Crystal & Case & Functional & Remark & Initial-state contribution to the Ga 1s binding energy shift from the average over Ga atoms in the defect-free film [eV] & ΔE$_{B}$(Ga 1s, initial state) with respect to the same site in the defect-free cell [eV] \\
\hline
amorphous Ga2O3 & Ga atom (bonded to 4 O; to 5 O without the defect; 3.44 Å from the defect) at an O vacancy holding two H (charge 0; as two H on metals; the missing O was bonded to 3 Ga; nearest metals Ga at 1.9 Å, Ga at 2.2 Å, Ga at 2.6 Å, Ga at 2.7 Å and Ga at 2.9 Å) & r²SCAN & not checked against measurements; a learned potential made the glass; with the core hole its sign may differ & -0.47 & -0.44 \\
amorphous gallium zinc oxide with an atomic Ga:Zn ratio of 5:1 & Ga atom (bonded to 4 O and 1 H; to 4 O without the defect; 1.81 Å from the defect) at an O vacancy with one H 2.1 Å away (charge -1; as H on metal; the missing O was bonded to 3 Ga; the metals nearest to the vacant site are Ga at 1.5 Å, Ga at 1.7 Å, Ga at 2.5 Å, Ga at 3.5 Å and Zn at 3.5 Å) & r²SCAN & not checked against measurements; a learned potential made the glass; metals trap two of the electrons; without the cell's charged background, about 0.2 eV higher per unit of positive charge; with the core hole its sign may differ & -0.11 & -0.24 \\
a-In–Ga–Zn–O with cation ratio In:Ga:Zn = 2:3:1 & Ga atom (bonded to 4 O; 3.62 Å from the defect) at interstitial H (charge +1; as a hydroxyl; nearest metals Ga at 2.6 Å, Ga at 2.6 Å, In at 2.7 Å, Zn at 2.8 Å and Ga at 2.8 Å) & r²SCAN & not checked against measurements; a learned potential made the glass; includes a lasting rearrangement of the glass; without the cell's charged background, about 0.2 eV higher per unit of positive charge; with the core hole its sign may differ & 0.16 & 0.04 \\
amorphous indium gallium oxide with an atomic In:Ga ratio of 1:5 & Ga atom (bonded to 5 O; 2.82 Å from the defect) at interstitial H (charge -1; as a hydroxyl; nearest metals Ga at 2.2 Å, In at 2.6 Å, Ga at 2.8 Å, Ga at 2.8 Å and Ga at 3.1 Å) & r²SCAN & not checked against measurements; a learned potential made the glass; metals trap two of the electrons, and in HSE06 such forms are almost never as stable as charge +1; includes a lasting rearrangement of the glass; without the cell's charged background, about 0.2 eV higher per unit of positive charge; with the core hole its sign may differ & 0.45 & 0.14 \\
amorphous gallium zinc oxide with an atomic Ga:Zn ratio of 1:1 & Ga atom (bonded to 4 O; 3.91 Å from the defect) at an O vacancy holding two H (charge 0; as two H on metals; the missing O was bonded to 2 Ga and 1 Zn; nearest metals Ga at 1.7 Å, Ga at 2.9 Å, Ga at 3.1 Å, Zn at 3.6 Å and Ga at 3.7 Å) & r²SCAN & not checked against measurements; a learned potential made the glass; includes a lasting rearrangement of the glass; with the core hole its sign may differ & -0.15 & 0.10 \\
reduced-density amorphous InGaZnO$_{4}$ (ρ = 5.24 g cm⁻³) & Ga atom (bonded to 4 O; 3.66 Å from the defect) at interstitial H (charge -1; as a hydroxyl; nearest metals Zn at 2.5 Å, Zn at 2.6 Å, In at 2.8 Å, Ga at 2.9 Å and Zn at 3.1 Å) & r²SCAN & not checked against measurements; a learned potential made the glass; the structure isn't a minimum in HSE06; metals trap two of the electrons, and in HSE06 such forms are almost never as stable as charge +1; without the cell's charged background, about 0.2 eV higher per unit of positive charge; with the core hole its sign may differ & 0.25 & 0.42 \\
amorphous In-Ga-Zn oxide (In:Ga:Zn = 1:4:1) & Ga atom (bonded to 4 O; 3.89 Å from the defect) at interstitial H (charge -1; as H on metal; nearest metals Ga at 1.5 Å, Ga at 2.6 Å, Ga at 2.6 Å, In at 2.9 Å and Zn at 3.2 Å) & r²SCAN & not checked against measurements; a learned potential made the glass; usually not the lowest form at this charge; includes a lasting rearrangement of the glass; without the cell's charged background, about 0.2 eV higher per unit of positive charge; with the core hole its sign may differ & -0.08 & -0.05 \\
amorphous gallium zinc oxide with an atomic Ga:Zn ratio of 2:1 & Ga atom (bonded to 4 O; 3.34 Å from the defect) at interstitial H (charge +1; as a hydroxyl; nearest metals Ga at 2.4 Å, Ga at 2.4 Å, Ga at 2.6 Å, Ga at 2.9 Å and Ga at 2.9 Å) & r²SCAN & not checked against measurements; a learned potential made the glass; includes a lasting rearrangement of the glass; without the cell's charged background, about 0.2 eV higher per unit of positive charge; with the core hole its sign may differ & -0.14 & -0.14 \\
amorphous indium gallium oxide with an atomic In:Ga ratio of 2:1 & Ga atom (bonded to 5 O; 3.86 Å from the defect) at an O vacancy holding one H (charge +1; as H on metal; the missing O was bonded to 4 In; nearest metals In at 2.2 Å, In at 2.2 Å, In at 2.4 Å, In at 2.6 Å and In at 3.6 Å) & r²SCAN & not checked against measurements; a learned potential made the glass; without the cell's charged background, about 0.2 eV higher per unit of positive charge; with the core hole its sign may differ & 0.05 & 0.06 \\
a-In–Ga–Zn–O with cation ratio In:Ga:Zn = 3:2:1 & Ga atom (neighbours O at 1.98, 2.01, 2.03, 2.07 and 2.32 Å; H at 1.59 Å; nearest metal In at 3.20 Å; 1.59 Å from the defect) at interstitial H (charge -1; as H on metal; nearest metals Ga at 1.6 Å, Ga at 2.9 Å, In at 3.0 Å, Zn at 3.5 Å and Ga at 3.5 Å) & r²SCAN & not checked against measurements; a learned potential made the glass; usually not the lowest form at this charge; without the cell's charged background, about 0.2 eV higher per unit of positive charge; with the core hole its sign may differ & -0.27 & -0.32 \\
amorphous indium gallium oxide with an atomic In:Ga ratio of 1:2 & Ga atom (bonded to 4 O; 3.68 Å from the defect) at an O vacancy (charge +2; the missing O was bonded to 2 In and 1 Ga; nearest metals Ga at 2.1 Å, In at 2.2 Å, In at 2.4 Å, Ga at 2.9 Å and Ga at 3.4 Å) & r²SCAN & not checked against measurements; a learned potential made the glass; without the cell's charged background, about 0.2 eV higher per unit of positive charge; with the core hole its sign may differ & 0.02 & 0.04 \\
amorphous In-Ga-Zn oxide (In:Ga:Zn = 2:1:1) & Ga atom (bonded to 4 O; 3.42 Å from the defect) at an O vacancy (charge +2; the missing O was bonded to 2 Ga and 1 Zn; nearest metals Ga at 1.8 Å, Zn at 1.9 Å, Ga at 2.7 Å, Ga at 2.7 Å and Ga at 3.4 Å) & r²SCAN & not checked against measurements; a learned potential made the glass; without the cell's charged background, about 0.2 eV higher per unit of positive charge; with the core hole its sign may differ & 0.30 & 0.32 \\
amorphous In-Ga-Zn oxide (In:Ga:Zn = 1:2:1) & Ga atom (bonded to 4 O; 3.27 Å from the defect) at interstitial H (charge -1; as a hydroxyl; nearest metals Ga at 2.4 Å, Ga at 2.5 Å, In at 3.1 Å, Ga at 3.3 Å and Ga at 3.3 Å) & r²SCAN & not checked against measurements; a learned potential made the glass; metals trap two of the electrons, and in HSE06 such forms are almost never as stable as charge +1; includes a lasting rearrangement of the glass; without the cell's charged background, about 0.2 eV higher per unit of positive charge; with the core hole its sign may differ & -0.16 & 0.07 \\
amorphous indium gallium oxide with an atomic In:Ga ratio of 1:1 & Ga atom (bonded to 4 O; 3.78 Å from the defect) at interstitial H (charge -1; as H on metal; nearest metals Ga at 1.5 Å, In at 2.3 Å, Ga at 3.2 Å, In at 3.3 Å and Ga at 3.3 Å) & r²SCAN & not checked against measurements; a learned potential made the glass; usually not the lowest form at this charge; without the cell's charged background, about 0.2 eV higher per unit of positive charge; with the core hole its sign may differ & 0.16 & -0.01 \\
amorphous In-Ga-Zn oxide (In:Ga:Zn = 4:1:1) & Ga atom (bonded to 4 O; 3.96 Å from the defect) at an O vacancy (charge 0; the missing O was bonded to 3 In; nearest metals In at 1.5 Å, In at 2.3 Å, In at 2.8 Å, In at 3.8 Å and In at 3.9 Å) & r²SCAN & not checked against measurements; a learned potential made the glass; includes a lasting rearrangement of the glass; with the core hole its sign may differ & -0.20 & -0.33 \\
a-In–Ga–Zn–O with cation ratio In:Ga:Zn = 5:1:6 & Ga atom (bonded to 4 O; 1.76 Å from the defect) at an O vacancy (charge +2; the missing O was bonded to 2 In and 1 Ga; nearest metals Ga at 1.8 Å, In at 2.4 Å, In at 2.6 Å, Zn at 3.2 Å and In at 3.5 Å) & r²SCAN & not checked against measurements; a learned potential made the glass; without the cell's charged background, about 0.2 eV higher per unit of positive charge; with the core hole its sign may differ & 0.28 & 0.21 \\